First-principles data

Formula  System  Functional  Remark  Result
monoclinic HfO₂(1̄11) after chlorination, carrying 2.3 terminal Cl/nm² and 6.9 bridging Cl/nm²  etch step *HfCl2 + *O + HF(g) + HF(g) → *HfCl2-F + *O-H + HF(g) (HF splitting its H-F bond over HfCl2 and O, with a second HF as the proton's relay), at a site where one Hf atom starts bonded to O at 1.98, O at 2.03, O at 2.06, O at 2.17, O at 2.31, Cl at 2.42, Cl at 2.73 Å, 1.31 nm² cell  HSE06-D3(BJ)//r²SCAN+rVV10  not checked against measurements; a higher saddle may lie on the way; includes the strain of a crowded layer  activation energy Ea, referenced to the adsorbed state 1.54 eV; energy of the transition state relative to the isolated reactants 0.85 eV; transition-state energy relative to the adsorbed products 0.63 eV
bare amorphous Al2O3  ligand transfer O* + SO2Cl2 → O-SO2Cl* + Cl*, which hands Cl to a top Al atom (originally bonded to 3 O), 1.11 nm² cell  HSE06-D3(BJ)//r²SCAN+rVV10  not checked against measurements; a higher saddle may lie on the way; one patch of a glass that a learned potential made  activation energy Ea, referenced to the adsorbed state 0.84 eV; energy of the transition state relative to the isolated reactants -0.21 eV; reverse activation barrier, Ea,rev 2.72 eV; overall activation barrier (maximum energy increase from any state to a subsequent one) 0.84 eV
otherwise H-passivated Ge(110) surface  reaction SiH3Cl(g) → SiH3* + Cl* (dissociative adsorption) at two bonded surface atoms (bare Ge and bare Ge), in-plane supercell area 1.36 nm²  rev-vdW-DF2//r²SCAN+rVV10  r2SCAN+rVV10 missed its lab check on barriers  Ea (relative to the adsorbed state) 0.57 eV; apparent activation energy (TS relative to the separated reactants) 0.25 eV; barrier for the reverse reaction 1.49 eV; effective energy barrier (largest climb from any state to any later state on the path) 0.57 eV
Si(111) with a full layer of H, one on each top Si atom  etch step (*Si)GeH(OH)2 → *SiH + Ge(OH)2(g) (Ge(OH)2 leaving), 1.15 nm² slab cell  r²SCAN+rVV10  this method missed its lab check on barriers  activation energy 1.73 eV; transition-state energy relative to the adsorbed products 1.16 eV
2×1-reconstructed Si₀.₅Ge₀.₅(100) surface, one H per dimer atom  etch step (*Ge)2(*SiH)Ge(OH) + H2O(g) → (*Ge)2Ge(OH)2 + *SiH2 (H2O breaking the Ge-Si dimer bond), 1.22 nm² slab cell  RPBE//r²SCAN+rVV10  r2SCAN+rVV10 missed its lab check on barriers; one random arrangement of the alloy  activation energy Ea, referenced to the adsorbed state 1.43 eV; energy of the transition state relative to the isolated reactants 1.37 eV; reverse activation barrier, Ea,rev 1.14 eV
trimethylsilylated amorphous SiO₂ (2.1 OSi(CH3)3 nm⁻², 2.1 OH nm⁻²)  etch step (*O)3Si(OSi(CH3)3) + HF(g) → (*O)3SiF + Si(CH3)3(OH)(g) (HF replacing OSi(CH3)3), initial d(Si-O) = 1.59, 1.61, 1.65, 1.65 Å at the reacting Si, 1.59 Å bond broken, cell area 1.45 nm²  r²SCAN+rVV10  this method missed its lab check on barriers; one patch of a glass that a learned potential made; one site of one small amorphous model  forward barrier from the adsorbed state 1.09 eV; E(TS) − E(separated reactants) 0.58 eV; backward activation energy Ea,b (adsorbed products as reference) 1.01 eV
amorphous TiO₂ surface with an OH density of 4.1 nm⁻²  reaction C6H11O* + H2O → C6H12O + OH* at a full inhibitor layer of 3-hexyne (bound by hexyne + H* → C6H11*; 2.7 per nm²), in-plane cell area 1.46 nm²  HSE06-D3(BJ)//r²SCAN+rVV10  r2SCAN+rVV10 missed its lab check on layers' densities and losses; one patch of a glass that a learned potential made  activation energy Ea referenced to the adsorbed state 0.98 eV; apparent barrier (transition state vs. separated reactants) 0.21 eV; reaction energy before product desorption, relative to the separated reactants -0.07 eV; ΔE_rxn (separated reactants → separated products) 0.56 eV; desorption energy of the gaseous by-product 0.63 eV
bare Cu(111)  reaction MoOCl4 → MoOCl3* + Cl*, 0.88 nm² cell  rev-vdW-DF2//r²SCAN+rVV10  r2SCAN+rVV10 missed its lab check on barriers  activation energy Ea referenced to the adsorbed state 0.34 eV; apparent barrier (transition state vs. separated reactants) -1.84 eV
NH₂/OH/NH-terminated a-Si₂N₂O (1.7, 3.4 and 3.4 groups/nm², respectively)  etch step (*NH)2(*O)SiF + HF(g) → (*NH)2SiF2 + *OH (HF breaking the Si-O back bond), Si site with initial bond lengths Si–F 1.59 Å, Si–O 1.64 Å, Si–N 1.69 and 1.71 Å, 1.64 Å bond cleaved, 1.18 nm² cell  r²SCAN+rVV10  this method missed its lab check on barriers; its edge-sharing tetrahedra may be unusually reactive; one patch of a glass that a learned potential made; one site of one small amorphous model; the surface is metastable, as it has a lower form  forward barrier from the adsorbed state 1.33 eV; E(TS) − E(separated reactants) 0.85 eV; reverse activation barrier 1.61 eV
(0001) surface of In₀.₂₅Ga₀.₇₅N, hydrogen-terminated away from the reaction site  reaction Mg(C5H5)2(g) + NH2* → NH(MgC5H5)* + C5H6(g) (exchange with a surface group; the two bonds swap partners) at a surface Ga atom, H coverage of 3/4 monolayer, adjacent Ga-H group, surface supercell of 1.11 nm²  HSE06-D3(BJ)//r²SCAN+rVV10  not checked against measurements; a barrierless path may exist; a higher saddle may lie on the way; one random arrangement of the alloy; the saddle covers only a later part of the step  activation barrier relative to an intermediate 1.49 eV; apparent activation energy (TS relative to the separated reactants) -0.65 eV; activation energy of the reverse reaction starting from an intermediate 1.29 eV; energetic span δE, max(Ej − Ei) with state j after state i, desorption included 2.03 eV
β-Si3N4(0001) with 6.0 NH2 and 6.0 NH per nm²  etch step (*N)2(*NH)Si(OCH3) + HF(g) → (*N)2(*NH)SiF + CH3OH(g) (HF replacing OCH3), 1.50 nm² cell  RPBE//r²SCAN+rVV10  r2SCAN+rVV10 missed its lab check on barriers  forward barrier from the adsorbed state 1.88 eV; E(TS) − E(separated reactants) 1.54 eV; backward activation energy Ea,b (adsorbed products as reference) 2.39 eV
Cu₂O(100) with a bridging OH density of 5.6 nm⁻², as a model of the native oxide on Cu  reaction O-H* + Ru(cymene)(chd) → O-Ru(chd)(cymene·H)* (Ru(cymene)(chd) = (1,3-cyclohexadiene)(p-cymene)ruthenium), in-plane cell area 1.43 nm²  optB88-vdW//r²SCAN+rVV10  r2SCAN+rVV10 missed its lab check on barriers; a lower path may exist; crowded by its periodic images  activation energy Ea referenced to the adsorbed state 1.83 eV
clean (110) surface of tungsten  reaction AcOH → C2H3O2* + H* (by C-H scission; AcOH = acetic acid), in-plane cell area 1.13 nm²  r²SCAN+rVV10  this method missed its lab check on barriers; the adsorbed molecule has a nearly broken bond  activation energy Ea referenced to the adsorbed state 0.83 eV
amorphous MoO₃ slab with a surface OH density of 4.1 per nm², modeling the native oxide on molybdenum  reaction O-H* + MoO2Cl2 → O-MoO2Cl* + HCl, in-plane cell area 1.46 nm²  optB88-vdW//r²SCAN+rVV10  r2SCAN+rVV10 missed its lab check on barriers; from a constrained structure, not a true saddle; one patch of a glass that a learned potential made  activation energy Ea referenced to the adsorbed state 0.94 eV; apparent barrier (transition state vs. separated reactants) 0.00 eV
GaN(101̄0) with adsorbed NH₂ (one per top Ga) and H (one per top N)  reaction N-H* + MoO2Cl2 → N-MoO2Cl* + HCl (first ligand exchange), in-plane supercell area 0.99 nm²  HSE06-D3(BJ)//r²SCAN+rVV10  r2SCAN+rVV10 missed its lab check on barriers; a higher saddle may lie on the way  Ea (relative to the adsorbed state) 0.67 eV; apparent activation energy (TS relative to the separated reactants) -1.24 eV; energy barrier of the reverse surface reaction, from adsorbed products 0.75 eV; energetic span δE, max(Ej − Ei) with state j after state i, desorption included 1.59 eV
amorphous Al2SiO5  reaction Si-O + H2O → Si-OH + H-O of one molecule with one Si-O bond, at one 1.61 Å bond picked as typical, with the attacked Si bonded to 4 O, and the leaving O to 2 Si at an angle of 144° to the bond  r²SCAN+rVV10  barely checked against measurements; a learned potential made the glass; other bonds change too; probably about 0.2 eV too low, to judge by coupled cluster on molecules; the search is unsure in glasses with a metal; the highest of 2 saddles; includes the molecule's move from another atom, where it may react more easily; a higher saddle may lie on the way  activation energy relative to the molecule's lowest-energy state next to the bond 2.64 eV
O-terminated TiN(111) with 1 ML O on the sites of the next N layer and H on 1/3 of the O atoms  reaction O-H* + MoF6 → O-MoF5* + HF, in-plane cell area 0.93 nm²  rev-vdW-DF2//r²SCAN+rVV10  r2SCAN+rVV10 missed its lab check on barriers; includes a rearrangement of the surface  activation energy Ea referenced to the adsorbed state 0.99 eV
GeS₂ glass  reaction Ge-S + H2O → Ge-OH + H-S of one molecule with one Ge-S bond, at the bond with the lowest TS energy found  PBE0-D3(BJ) on r²SCAN+rVV10 geometries  barely checked against measurements; a learned potential made the glass; probably about 0.2 eV too low, to judge by coupled cluster on molecules; the attacked bond doesn't fully break  activation energy relative to the molecule's lowest-energy state next to the bond 1.22 eV
five-coordinate site of ScF₃(100)  ligand transfer F* + AlCl(CH3)2 → CH3* + AlFCl(CH3), which hands CH3 to a top Sc atom (originally bonded to 5 F), 1.62 nm² slab cell  RPBE//r²SCAN+rVV10  r2SCAN+rVV10 missed its lab check on barriers; a higher saddle may lie on the way; a lower path may exist; the barrier may be largely the molecule's release from another site  activation energy Ea, referenced to the adsorbed state 0.98 eV; energy of the transition state relative to the isolated reactants 0.09 eV; transition-state energy relative to the adsorbed products 0.25 eV
hydroxylated monoclinic ZrO2(-111), with 4.5 bridging OH per nm², carrying the product of O-H* + RuO4 → O-RuO3(OH)*  reaction RuO3(OH)* + H2 → (RuO3(OH)·H2)* (with its H-H bond parted), in-plane cell area 1.33 nm²  r²SCAN+rVV10  not checked against measurements  activation energy Ea referenced to the adsorbed state 0.17 eV; apparent barrier (transition state vs. separated reactants) 0.06 eV; reaction energy before product desorption, relative to the separated reactants -3.28 eV
La₂Si₂O₇ glass  reaction Si-O + H2O → Si-OH + H-O of one molecule with one Si-O bond, 3-bond average, typical sites  r²SCAN on r²SCAN+rVV10 geometries  barely checked against measurements; a learned potential made the glass; probably about 0.2 eV too low, to judge by coupled cluster on molecules; the search is unsure in glasses with a metal; at some sites the attacked bond doesn't fully break; a higher saddle may lie on the way; at some sites a higher saddle may lie on the way; at some sites it includes the molecule's move from another atom, where it may react more easily  activation energy relative to the molecule's lowest-energy state next to the bond 1.36 eV
H-terminated Si(001)-(2×1) apart from the reaction site, with one P atom in the nearest equivalent top-layer site not bonded to the reaction site  reaction SiHCl3(g) → SiHCl2* + Cl* (dissociative adsorption) at the two atoms of one dimer (bare Si and bare Si), no H bonded to P, surface unit cell of 2.36 nm²  rev-vdW-DF2//r²SCAN+rVV10  r2SCAN+rVV10 missed its lab check on barriers  Ea (relative to the adsorbed state) 0.19 eV; apparent activation energy (TS relative to the separated reactants) -0.20 eV; barrier for the reverse reaction 2.08 eV; effective energy barrier (largest climb from any state to any later state on the path) 0.19 eV
clean ruthenium (0001) surface  reaction BH3 → BH2* + H* (dissociative adsorption), in-plane supercell area 1.01 nm²  RPBE//r²SCAN+rVV10  r2SCAN+rVV10 missed its lab check on barriers  Ea (relative to the adsorbed state) 0.34 eV; apparent activation energy (TS relative to the separated reactants) -1.98 eV; barrier for the reverse reaction 0.20 eV
clean C54-TiSi₂(001)  reaction C3H9Si* + H2O → C3H10Si + OH* at a full inhibitor layer of (dimethylamino)trimethylsilane (bound by SiMe3(NMe2) → SiC3H9* + C2H6N*; 1.3 per nm²), in-plane cell area 1.57 nm²  RPBE//r²SCAN+rVV10  r2SCAN+rVV10 missed its lab check on layers' densities and losses; the slab has a lower form  activation energy Ea referenced to the adsorbed state 0.46 eV; apparent barrier (transition state vs. separated reactants) 0.38 eV; reaction energy before product desorption, relative to the separated reactants -1.14 eV; ΔE_rxn (separated reactants → separated products) -1.32 eV; desorption energy of the gaseous by-product -0.18 eV
clean Al₀.₅Ga₀.₅N(101̄0) surface  reaction NH3(g) → NH2* + H* (dissociative adsorption; NH2 goes to the Ga atom and H to the N atom) at two bonded surface atoms (bare Ga and bare N), in-plane supercell area 1.27 nm²  r²SCAN+rVV10  this method missed its lab check on barriers; one random arrangement of the alloy; the adsorbed state is at another site  Ea (relative to the adsorbed state) 1.16 eV
clean (111) surface of platinum  reaction Ru(C6H6)(chd) → C12H13Ru* + H* (by C-H scission; Ru(C6H6)(chd) = (benzene)(1,3-cyclohexadiene)ruthenium), in-plane cell area 1.07 nm²  optB88-vdW//r²SCAN+rVV10  r2SCAN+rVV10 missed its lab check on barriers; a lower, reacted state exists; its electronic state is in doubt; the saddle may be that of another motion  activation energy Ea referenced to the adsorbed state 0.54 eV
H-covered Ge(001)-2×1, with one C atom as the first atom's partner in its dimer  reaction H* + H* → H2(g) (recombinative desorption) at neighbouring atoms of two dimers in one row (Ge-H and Ge-H), 2.56 nm² cell  HSE06-D3(BJ)//r²SCAN+rVV10 with a ωB97M-V cluster correction  r2SCAN+rVV10 missed its lab check on barriers  activation energy 2.25 eV; energy barrier of the reverse surface reaction, from adsorbed products 0.56 eV
clean SrO-terminated (001) surface of tetragonal SrTiO₃  etch step CH3F(g) → CH3 (on 1 O) + F (on 2 Sr) (CH3F breaking its C-F bond), 1.21 nm² slab cell  HSE06-D3(BJ)//r²SCAN+rVV10  not checked against measurements  activation energy Ea, referenced to the adsorbed state 2.18 eV; energy of the transition state relative to the isolated reactants 1.73 eV; reverse activation barrier, Ea,rev 3.45 eV
otherwise clean AlN(10-10)  reaction H* + H* → H2(g) (recombinative desorption) at two top atoms that surface each other across a trough (Al-H and N-H), 1.23 nm² cell  RPBE//r²SCAN+rVV10  r2SCAN+rVV10 missed its lab check on barriers  activation energy 1.11 eV; energy barrier of the reverse surface reaction, from adsorbed products 0.05 eV; energetic span δE, max(Ej − Ei) with state j after state i, desorption included 1.11 eV